DFT results

## Mn$_{5}$Co$_{8}$Ir$_{2}$Si$_{5}$ in I4/m
DFT-r2SCAN results
shear modulus of elasticity: 122 GPa
tensile modulus: 312 GPa

## MgTiN2 in Fd-3m
DFT-r2SCAN results
shear modulus of elasticity: 172 GPa
tensile modulus: 410 GPa

## Tb$_{2}$CdTe$_{4}$ in Fd$\bar{3}$m
DFT-r2SCAN results
shear modulus of elasticity: 15 GPa
tensile modulus: 40 GPa

## Hf$_{26}$Nb$_{2}$Mo$_{4}$C$_{19}$N$_{13}$ in Pmmm
DFT-r2SCAN results
shear modulus of elasticity: 190 GPa
tensile modulus: 460 GPa